1. intermetallic Co2Al2Cu3 (I4mm): PET-OMat-S (machine-learned potential) volume 12.0 Å³ per atom
2. iron silicide (FeSi) (Pm-3m), +0.5% (111) biaxial strain: r2SCAN (remark: doubtful: the k-mesh, or the interpolation on it, may be too coarse) density of states within about 0.2 eV of the Fermi level 0.280 states/eV per atom, mean Fermi velocity 1.556 10⁵ m/s
3. scandium chromium carbide (ScCrC2) (P4/nmm): PBEsol bulk modulus 209 GPa
4. intermetallic Ni3Fe (I4/mmm): r2SCAN+rVV10 net magnetic moment 1.27 μB per atom [experiment: Ni3Fe (Cu3Au type, Pm-3m): saturation moment per atom 1.2 μB (ordered, approximate)]
5. titanium vanadium indium carbide (TiVInC) (P63mc): PBEsol+SOC density of states within about 0.2 eV of the Fermi level 0.608 states/eV per atom
6. sodium iron oxide (Na3FeO4) (I4/mmm): MACE-MPA-0 (machine-learned potential) (remark: not the ground state) elastic constant C11 110.1 GPa, elastic constant C12 44.11 GPa, elastic constant C13 1.91 GPa, elastic constant C33 41.60 GPa, elastic constant C44 -6.59 GPa
7. intermetallic Au7Pd2In2 (Immm): PBEsol formation energy -0.18 eV per atom
8. ordered WSe1.25Te0.75 (Cm), uniaxial strain ∥ [010]: +1.2%: LDA hole mass (harmonic mean over directions) 0.959 m_e
9. C12H4F4At2O2 (P-1): r2SCAN+D3(BJ) (remark: doubtful) mean electron effective mass 2.90 electron masses
10. BaSr3O3 (Ima2): vdW-DF3-opt2 (remark: doubtful: it includes the strain energy of another functional's geometry) energy relative to the R3m order 3.944 meV/atom
11. Sc2Ag2Cu2MgIn (P-4m2): PET-MAD-S 1.6 (machine-learned potential) elastic constant C44 50.89 GPa, Poisson's ratio (Hill average) 0.340, longitudinal speed of sound in a polycrystal 4.324 km/s, transverse speed of sound in a polycrystal 2.129 km/s, elastic Debye temperature 272.9 K
12. intermetallic CoAu5 (P4/mmm): LDA net magnetic moment 0.29 μB per atom